At the r2SCAN shifted to the HSE06 gap level, CsNpWO6 (space group #74) shows a calculated absorption onset relative to the band gap of 0.15 eV, a photon energy at which the direct absorption coefficient reaches 10 μm⁻¹ of 2.56 eV, a direct absorption coefficient at 589 nm of 0.00 per μm and a theoretical maximum power conversion efficiency of a 0.5 μm thick solar cell from direct absorption of 15.4 %.
At the r2SCAN+U shifted to the HSE06 gap level, CrW2O6 (space group #143) shows a calculated absorption onset relative to the band gap of 0.07 eV, a photon energy at which the direct absorption coefficient reaches 10 μm⁻¹ of 1.47 eV, a direct absorption coefficient at 589 nm of 17 per μm and a theoretical maximum power conversion efficiency of a 0.5 μm thick solar cell from direct absorption of 16.6 %.